[r2SCAN+SOC] Sr3Rh2Cu in R-3c, neutral Rh interstitial, 24-atom cell, from the pure elements (remark: doubtful: it includes the strain energy of another functional's geometry): formation energy E_f = 0.89 eV
[MACE-MPA-0 (machine-learned potential)] Pd3Au8 in C2/m, no. 12, neutral interstitial Au (Au_i), 33-atom cell, Au-rich growth conditions: formation energy E_f = 3.60 eV
[rev-vdW-DF2] Ta2Se3Te in P-6m2, no. 187, neutral Se vacancy defect (Vac_Se) (site 2 of 3), pure-element reservoirs, 36-atom supercell: formation energy E_f = 2.62 eV
[DFT-LDA] InAlS2 in Pnma, no. 62, neutral S vacancy defect (Vac_S) (3-fold site), pure-element reservoirs, 32-atom supercell: formation energy E_f = 3.76 eV